DFT results

Crystal & Space group & Method & Bulk modulus [GPa] \\
\hline
rhombohedral Sc4FePd2Zn & No. 166 & r²SCAN & 110 \\
tetragonal Ca2TiO4 & No. 91 & rigid-ion Morse (force field) & 112 \\
orthorhombic Hf11Mo & No. 71 & GGA-PBEsol & 113 \\
tetragonal AgCu3Sn3 & No. 107 & MACE-MPA-0 (machine-learned potential) & 54 \\
tetragonal Mn5In2Al & No. 139 & GGA-PBEsol & 142 \\
trigonal Ni2InCuSn4 & No. 164 & SevenNet-l3i5 (machine-learned potential) & 71 \\
Pt7Al & Fm-3m & GGA-PBEsol & 270 \\
trigonal gallium(II) bromide (GaBr2) & No. 164 & rev-vdW-DF2 & 22 \\